Calculated properties

PrCoIrO6 [P312, trigonal] / hybrid DFT (HSE06) (remark: 4f levels left out) / calculated least direct gap: 1.92 eV
CmSeBr [P2_1/c, monoclinic] / hybrid DFT (HSE06) / calculated least direct gap: 3.14 eV / calculated band gap with spin-orbit coupling: 2.86 eV
double perovskite Ca2LaNbO6 / hybrid DFT (HSE06) / calculated least direct gap: 5.06 eV / calculated band gap with spin-orbit coupling: 4.84 eV
AgTaF6 [P42/mcm] / hybrid DFT (HSE06) / calculated least direct gap: 5.56 eV / calculated band gap with spin-orbit coupling: 5.40 eV / calculated least direct gap with spin-orbit coupling: 5.42 eV